Simulation summary

PET-MAD-S 1.6+D3(BJ) (machine-learned potential) predicts that BiSb3Se2Te4 in R3m has a stiffness matrix element C44 of 21.94 GPa and a Poisson's ratio (Voigt–Reuss–Hill average) of 0.265.
PET-MAD-S 1.6 (machine-learned potential) predicts that Sc2AgNaTe2Se2 in P4/mmm has a stiffness matrix element C44 of 24.03 GPa, a highest Γ-point phonon frequency of the simulation cell of 264.3 1/cm, an energy of mixing ΔE_mix (reference states: NaAgSc2Te4 and NaAgSc2Se4, both in space group P4/mmm) of 27.06 meV/atom, a Poisson's ratio (Voigt–Reuss–Hill average) of 0.287, a polycrystalline longitudinal sound velocity of 4.482 km/s and a speed of sound (shear waves, polycrystal) of 2.448 km/s.
PET-OMat-S (machine-learned potential) gives SnCdTe3 in R3m a stiffness matrix element C44 of 9.65 GPa.
MACE-MPA-0 (machine-learned potential) gives Sn3V4GeH4 in P-6m2 (remark: doubtful: it relaxed to a cell whose proportions differ from the given one's by over 8%) a stiffness matrix element C44 of 48.75 GPa, a highest Γ-point phonon frequency of the simulation cell of 1375 1/cm and an energy of mixing ΔE_mix (reference states: VSnH and VGeH, both in space group P-6m2) of 11.27 meV/atom.
MACE-MPA-0 (machine-learned potential) predicts that Zr2HfN3 in I4/mmm has a stiffness matrix element C44 of 104.0 GPa, a Poisson's ratio (Voigt–Reuss–Hill average) of 0.288, a polycrystalline longitudinal sound velocity of 6.807 km/s, a speed of sound (shear waves, polycrystal) of 3.714 km/s and a θD from elastic constants of 537.9 K.
PET-OMAD-S+D3(BJ) (machine-learned potential) gives In2SeS in R3m a stiffness matrix element C44 of 14.65 GPa and a Poisson's ratio (Voigt–Reuss–Hill average) of 0.275.
PET-OMat-S (machine-learned potential) gives Au10SrBa in P6/mmm a stiffness matrix element C44 of 20.98 GPa, a highest Γ-point phonon frequency of the simulation cell of 168.1 1/cm, a Poisson's ratio (Voigt–Reuss–Hill average) of 0.394, a polycrystalline longitudinal sound velocity of 2.793 km/s, a speed of sound (shear waves, polycrystal) of 1.166 km/s and a θD from elastic constants of 139.3 K.
DFT-PBE gives CuInSSe in R3m (remark: doubtful) a stiffness matrix element C44 of 13.23 GPa, a Poisson's ratio (Voigt–Reuss–Hill average) of 0.331, a polycrystalline longitudinal sound velocity of 3.844 km/s, a speed of sound (shear waves, polycrystal) of 1.931 km/s and a θD from elastic constants of 225.2 K.
PET-OMat-S (machine-learned potential) gives Sn2Fe6GeSi3 in P-6m2 a stiffness matrix element C44 of 66.44 GPa and a highest Γ-point phonon frequency of the simulation cell of 405.4 1/cm.
PET-OMat-S (machine-learned potential) gives Ru2NbTi in P4/mmm a stiffness matrix element C44 of 83.64 GPa.
DFT (LDA) gives CdZnO2 in P3m1 a stiffness matrix element C44 of 17.69 GPa, a Poisson's ratio (Voigt–Reuss–Hill average) of 0.410, a polycrystalline longitudinal sound velocity of 4.987 km/s, a speed of sound (shear waves, polycrystal) of 1.949 km/s and a θD from elastic constants of 276.2 K.
PET-OMAD-S (machine-learned potential) predicts that W2MoO9 in P-3m1 has a stiffness matrix element C44 of 203.4 GPa.